Simulation summary

- aluminum nitride, Ta-for-Al substitution (Ta_Al), net spin 1 μB at charge +1 and 2 μB at charge 0: hybrid DFT (HSE06) (remark: from an extrapolated curve; such barriers missed their lab check, and real ones can be far lower) electron capture barrier E_b (classical, CCD, initial charge state q = +1) 0.25 eV